Calculated properties

Formula & Symmetry & Case & Theory & Remark & Result \\
\hline
HfB₂ & P6/mmm & C bound to the Hf vacancy, 3-fold B-coordinated C, matrix B moved away from the lattice positions & PBEsol on rescaled r²SCAN geometries & not checked against measurements & binding energy of interstitial C to the vacancy (positive if they attract, without zero-point energy) 1.79 eV; binding energy of interstitial C to the vacancy (positive if they attract, with zero-point energy from r2SCAN) 1.84 eV \\
TiB₂ & P6/mmm & C bound to the Ti vacancy, 3-fold B-coordinated C, matrix B moved away from the lattice positions & r2SCAN & not checked against measurements & binding energy of interstitial C to the vacancy (positive if they attract, without zero-point energy) 3.51 eV; binding energy of interstitial C to the vacancy (positive if they attract, with zero-point energy) 3.55 eV \\